Simulation summary

HISS run on Ba2CaNbO6 [C2/m] finished: DOS near E_F (about ±0.2 eV) = 0.611 states/eV per atom
TM run on gamma-MoC [P-6m2], ε_biax = -1% in the (0001) plane finished: DOS near E_F (about ±0.2 eV) = 0.203 states/eV per atom, mean magnitude of the group velocity on the Fermi surface = 5.645 10⁵ m/s, E_strained − E_unstrained = 5.222 meV/atom, half-trace of the in-plane stress tensor (compression negative) = -8.273 GPa
optB86b-vdW run on Pt5In [P-62m] finished: DOS near E_F (about ±0.2 eV) = 1.091 states/eV per atom
r2SCAN+rVV10 run on ScGaSb2Te6 [R3m] (remark: doubtful) finished: DOS near E_F (about ±0.2 eV) = 0.243 states/eV per atom
PBEsol run on LaRhNiP2 [I-4m2] finished: DOS near E_F (about ±0.2 eV) = 0.765 states/eV per atom, Voigt–Reuss–Hill shear modulus = 66.97 GPa, aggregate Young's modulus Y (VRH) = 173.9 GPa, C11 = 243.8 GPa, C12 = 90.39 GPa, C13 = 106.4 GPa
PBEsol run on RuGaGe [F-43m] finished: DOS near E_F (about ±0.2 eV) = 0.561 states/eV per atom, mean magnitude of the group velocity on the Fermi surface = 7.007 10⁵ m/s, Voigt–Reuss–Hill shear modulus = 21.65 GPa, aggregate Young's modulus Y (VRH) = 61.78 GPa, C11 = 161.7 GPa, C12 = 131.2 GPa
HSE12s run on ZrTi2Se6 [P-3m1], -3.6% uniaxial strain along [1-100], other dimensions held finished: DOS near E_F (about ±0.2 eV) = 0.063 states/eV per atom
SCAN+rVV10 run on Sr2IrSnN2 [Pmmm] finished: DOS near E_F (about ±0.2 eV) = 0.244 states/eV per atom
LDA run on InNiSb [F-43m] finished: DOS near E_F (about ±0.2 eV) = 0.356 states/eV per atom, mean magnitude of the group velocity on the Fermi surface = 7.693 10⁵ m/s
MS-B86bl run on YSc3Cu4 [P4/mmm], on the lattice of YSc3Pd4 finished: DOS near E_F (about ±0.2 eV) = 0.618 states/eV per atom
AM05 run on BaPtGa3 [I4mm] finished: DOS near E_F (about ±0.2 eV) = 0.486 states/eV per atom
WC run on Sr2AuO4 [I4/mmm] finished: DOS near E_F (about ±0.2 eV) = 0.080 states/eV per atom
WC run on Mg2Li [C2/c] finished: DOS near E_F (about ±0.2 eV) = 0.440 states/eV per atom
r2SCAN+SOC run on YPdCu4 [R3m] (remark: doubtful: the average over energy may be far from the value at the Fermi level itself, and can even change the other way) finished: DOS near E_F (about ±0.2 eV) = 0.527 states/eV per atom
WC run on NbO [Pm-3m] finished: DOS near E_F (about ±0.2 eV) = 0.389 states/eV per atom
r2SCAN run on SnC [Imm2] finished: DOS near E_F (about ±0.2 eV) = 0.196 states/eV per atom